Simulation summary

| Compound | Space group | System | Theory | Remark | Result | measured |
|---|---|---|---|---|---|---|
| Cs2TlBr5 | Pnma | (1 0 0) surface, terminated by half a layer of Cs over Cs, 3 Br, 3 Br, half a layer of Cs and Tl, from the bulk band edges | r²SCAN+rVV10 | - | ionisation energy 4.78 eV | - |
| NpBr4 | C2/m | - | r²SCAN+rVV10 | - | hull distance 10 meV/atom; crystal binding energy relative to isolated atoms 3.76 eV/atom; theoretical density 5.50 g/cm3; formation energy per atom including spin-orbit coupling -1.587 eV/atom | formation enthalpy -184.5 kcal/mol (298 K, solution calorimetry) |
| D019 MoIr3 | - | - | r2SCAN | - | calculated Eg (with SOC) 0.00 eV | - |
| Si2N2O | Cmc21 | O on N's site next to a vacancy of N | HSE06 | - | (0/2+) transition level above the valence band 1.97 eV; (0/2+) transition level below the conduction band 4.64 eV; (−/0) acceptor level above the valence band 5.26 eV; (−/0) acceptor level below the conduction band 1.35 eV; (2−/−) double acceptor level above the valence band 5.52 eV; (2−/−) double acceptor level below the conduction band 1.09 eV | - |
| BeGeN2 | I-42d | Ge on N's site | HSE06 | - | (2+/3+) triple donor level above the valence band 0.96 eV; (2+/3+) triple donor level below the conduction band 3.50 eV; (+/2+) double donor level above the valence band 1.04 eV; (+/2+) double donor level below the conduction band 3.42 eV; (0/+) donor level above the valence band 1.88 eV; (0/+) donor level below the conduction band 2.58 eV | - |
| Ca2Ge3O8 | C2/m | hydrogen interstitial, in the growth that favours it most | r²SCAN with HSE06 band edges | further charges may be stable | E_form at the VBM (q = +1) -2.11 eV; E_form at the VBM (q = -1) 6.42 eV | - |
| HfO2 | - | Sc migration by the vacancy mechanism, monoclinic, on Hf's site, paired with a vacancy of Hf, charge -5 | RPA+ on r²SCAN's orbitals | The guest and the vacancy have formal charges of one sign, so they may repel, and be kept together only by the definition; this method missed its lab check | ΔEm ([0 0 1] direction) 2.40 eV | - |
| RbTmP4O12 | P21/c | rubidium vacancy defect, in the growth that favours it most | r²SCAN with HSE06 band edges | further charges may be stable | E_form at the VBM (q = 0) 1.25 eV; E_form at the VBM (q = -1) 2.99 eV | - |
| SrW0.5Mo0.5O4 | I41/a | random alloy | r2SCAN | - | volume 14.7 Å³ per atom | - |
| alpha-quartz SiO2 | P3221 | complex of silicon-site arsenic and a silicon vacancy defect | HSE06 | - | μ_spin(q = 0) 1 μ_B | - |
| δ-Y2Si2O7 | Pnma | (1 0 0) surface, terminated by 2 O over Si | r2SCAN | - | outward relaxation of surface O atoms relative to the slab center -0.12 angstrom | - |
| Cu2CdSiSe3S | Cm | silicon-site phosphorus | r²SCAN with HSE06 band edges | - | zero-phonon line energy E_ZPL for capture of a hole by the defect with charge 0 1.24 eV; dFC (hole capture, initial charge state 0) 0.29 eV; mean phonon energy Eph for capture of a hole by the 0 charge state 22 meV; lower-bound estimate of the Huang–Rhys parameter S for hole trapping in charge state 0 13.5; classical hole capture barrier (q = 0) 0.78 eV; luminescence band maximum for radiative capture of a hole by the defect with charge 0 0.95 eV | - |
| Mg2Pt3O8 | C2/m | Al on Mg's site | r²SCAN with HSE06 band edges | - | unpaired electron number in the q = +1 state 0.00; unpaired electron number in the q = 0 state 1; unpaired electron number in the q = -1 state 0.00 | - |
| CH2HgN5 | P21/c | - | r²SCAN+rVV10 | - | layer thickness d (between outermost atomic centres) 0.24 angstrom; interlayer spacing in the crystal 3.05 angstrom; minimum interatomic separation between neighbouring layers 2.86 angstrom | - |
| AcSF | P4/nmm | Cl on S's site | r²SCAN with HSE06 band edges | Its formation energy is below zero at every Fermi level, so either the crystal takes up this defect in bulk, or a competing phase that would limit it isn't listed | (0/+) donor level above the valence band 2.89 eV; (0/+) donor level below the conduction band 0.02 eV | - |
| alpha-Al2O3 | R-3c | complex of aluminum-site lanthanum and aluminum-site magnesium | PBE0 | the host may rearrange around La_Al–Mg_Al(+1) | E_bind ((La_Al-Mg_Al) (q = +1) formed from La_Al (q = +1) + Mg_Al (q = 0), positive = bound) 0.76 eV | - |
| ZnO | - | complex of zinc-site gallium and zinc-site gallium | HSE06 | shallow levels aren't counted | only stable charge state 2 e | - |
| Mg3Te2Se | Cc | selenium vacancy defect, in the growth that favours it most | r²SCAN+rVV10 with HSE06 band edges | further charges may be stable | defect formation energy at mid-gap 1.70 eV | - |
| ordered Ga0.5Al1.5O3 | P-1 | (1 0 1) surface, terminated by GaAl over 2 O | r2SCAN | - | surface energy 1.35 J/m² | - |
| CaGe4O9 | C2 | interstitial Ge, in the growth that favours it most | r²SCAN with HSE06 band edges | - | E_form at the VBM (q = +4) -8.34 eV; E_form at the VBM (q = +3) -6.45 eV; E_form at the VBM (q = +2) -5.27 eV; E_form at the VBM (q = +1) -1.15 eV; E_form at the VBM (q = -1) 8.10 eV; E_form at the VBM (q = -2) 12.61 eV | - |
| Hf2Ga | I4/mcm | (100) surface, ending in half a plane of Ga over Hf | r2SCAN | - | work function 4.15 eV | - |
| MnPt7 | Fm-3m | (1 1 0) surface, terminated by half a layer of Pt over MnPt3 | r2SCAN | - | work function 5.16 eV | - |
| SrPdTeO6 | P312 | (11-20) surface, ending in half a plane of O over half a plane of O and O, from the bulk band edges | HSE06 | - | EA 4.94 eV | - |
| AgMgInSe3 | Cm | (010) surface, ending in AgMgInSe3 over AgMgInSe3 | r²SCAN+rVV10 | - | outward relaxation of surface In atoms relative to the slab center -0.54 angstrom; outward relaxation of surface Ag atoms relative to the slab center -0.66 angstrom; outward relaxation of surface Mg atoms relative to the slab center -0.51 angstrom | - |
| GaSb | - | P_i diffusion, -1 charge state | HSE06 | The final single points moved r2SCAN's barrier by +0.25 eV, so it depends on the k-points, or on which electronic state a run finds | energy barrier for three-dimensional migration 0.85 eV | - |
| La4CoSnBi | Cmcm | (0 1 0) surface, terminated by La over La and SnBi | r2SCAN | - | isotropic part of the surface stress tensor (positive for tension) 0.6 N/m | - |
| Co0.75Mg0.25CrO4 | Cmcm | random alloy | r²SCAN+U | - | ⟨dNN(Co–O)⟩ 2.07 angstrom; ⟨dNN(Mg–O)⟩ 2.09 angstrom | - |
| Bi2In2Te5 | P-3m1 | (0001) surface, ending in Te over In | r²SCAN+rVV10 | - | outward relaxation of surface Te atoms relative to the slab center -0.04 angstrom | - |
| ZnNi2O3(O2) | C2/m | - | r2SCAN | - | calculated band gap Eg of the nonmetallic spin channel 2.04 eV | - |
| forsterite (Mg2SiO4) | - | silicon-site aluminum | r²SCAN with HSE06 band edges | further charges may be stable | (−/0) acceptor level above the valence band 2.09 eV; (−/0) acceptor level below the conduction band 4.61 eV | - |
| Ba2Sn3O8 | C2/m | barium-on-tin antisite defect, site 4h at 0 0.26 0.5 | HSE06 | - | (2−/0) transition level above the valence band 1.65 eV; (2−/0) transition level below the conduction band 2.22 eV | - |
| Ge0.104Sn0.896Se | Pnma | random alloy | r²SCAN+rVV10 | - | volume 26.9 Å³ per atom | - |